Calculated properties

Compound	Case	Method	Remark	net Hf GPC at 100 °C [atoms/nm²]	net Si GPC at 100 °C [atoms/nm²]
HfSi thermal ALD on HfSi(210), Si-terminated (axes b < c < a), dosing Hf(N(CH₃)₂)4, then SiHCl₃, then H₂	doses: 10 Pa for 2 s then 100 Pa for 10 s then 100 Pa for 10 s, with 5 s purges	a mean-field microkinetic model on rev-vdW-DF2 (worse than guessing on published processes)	this model missed its lab check; growth from the precursor alone may be false; the model has no sink for the precursor's carbon, so any that stays limits growth; some by-products' volatility is assumed; whether it grows is reversed if a metal atom can join or leave the film with one halogen; saturation is unsure, as dense layers rebuild the surface; no growth of HfSi, with solid C favoured; that may be false, as this functional puts deposition too far uphill; not yet steady	0.00	0.00